Compound & Symmetry & Theory & Cell volume per atom [Å³/atom] \\
\hline
A15 vanadium-gallium & #223 & PBEsol & 13 \\